Calculated properties

compound & symmetry & theory & magnetization M [μB per atom] \\
\hline
cubic PdTlCl3 & Pm-3m & r2SCAN+rVV10 & 0.00 \\